Computed values

Compound	Symmetry	Case	Method	Remark	Result
wurtzite GaN	P63mc	Li on Ga's site next to Mg on Ga's site, charge -1, spin 1, about Cs symmetry, nucleus: Li with 4 N at 1.93 to 2.27 Å, part of the defect, 2.19 Å from the atom with the most spin	PBEsol on HSE06 geometries	-	isotropic HFCC of ⁷Li -5.68 MHz; lithium-7 axial hyperfine parameter (A∥ − a_iso)/2 -1.00 MHz; CQ(⁷Li) 0.26 MHz; site spin magnetisation (Voronoi-cell integration) 0.046 electrons
amorphous Ga-Zn mixed oxide with a molar Ga-to-Zn ratio of 5:1	-	Ga atom (bonded to 4 O at 1.83 to 1.86 Å), defect-free, quenched sample 4	HSE06 on r²SCAN geometries	such values missed their lab check; a learned potential made the glass	⁷¹Ga quadrupole coupling C_Q (eQV_zz/h) 9.5 MHz